crystal & space group & case & method & result & lab value \\
\hline
Fe3CoSi4 & R3 & - & HSE12s & average DOS within approximately ±0.4 eV of the Fermi level 0.248 states/eV per atom; spin polarization P close to the Fermi level -28.85 %; largest atomic spin magnetic moment 2.091 Bohr magnetons & - \\
Ta3V4Sn & P4/mmm, No. 123 & neutral Sn_V center, 32-atom host supercell & HSE & average DOS within approximately ±0.4 eV of the Fermi level 0.737 states/eV per atom & - \\
TaW5 & C2/m, No. 12 & neutral v_W center (site 3 of 3), 36-atom cell, Ta-rich growth conditions & r²SCAN & formation enthalpy 4.17 eV & - \\
MoCr4Pt & F-43m, No. 216 & Mn_Cr center, 1 of 16 replaced & BEEF-vdW & average DOS within approximately ±0.4 eV of the Fermi level 1.001 states/eV per atom & - \\
Sc2Si3(100) & Fdd2, No. 43 & 9.0 Å thick & r²SCAN & mean nearest-neighbor separation 2.554 Å; film thickness t from the outermost nuclear positions 8.073 Å; shortest interatomic contact 2.387 Å & - \\
NiAs-type BaO(10-10) & P6_3/mmc, No. 194 & 6.5 Å thick & HISS & computed VBM–CBM gap 2.39 eV & bulk BaO (NaCl structure, Fm-3m): band gap 3.98 eV (2 K, direct, at X) \\
CaNiPN & P4/nmm & (100) surface, 9.0 Å film & GGA-PBEsol & average DOS within approximately ±0.2 eV of the Fermi level 0.440 states/eV per atom & - \\
Ti2TaSiGe5 & C2, No. 5 & - & GGA-PBEsol & K0 146 GPa & - \\